DFT results

## La2Pd2O3N [Fmmm], in the unit cell of La2Ni2O3N
PBEsol+DMFT results
calculated bandgap: 0.0 eV

## V5Cr [P4/mmm]
HSE06 hybrid DFT results
calculated bandgap: 0.0 eV

## Sr2In2O5 [I-42m]
evGW0@r²SCAN results
calculated bandgap: 3.1 eV

## TaVN [P-3m1], on the lattice of TaNbN
OFR2 results
calculated bandgap: 0.0 eV